First-principles data

We ran DFT-PBEsol on Li2NbBiO6 [R-3] (-1.5% [0001] uniaxial strain) and found that its lattice parameter a is 5.237 angstrom, its c-axis lattice parameter is 14.10 angstrom, its volumetric mass density is 6.125 g/cm3, its mean distance to the closest neighbouring atom is 1.969 angstrom, its shortest Li nearest-neighbour distance is 1.951 angstrom and its d_max from Li to its first coordination shell is 1.951 angstrom.
When ScBiO2Se [I4mm] is calculated with PW91, the direction-averaged hole mass mh (harmonic mean) is 0.469 m_0.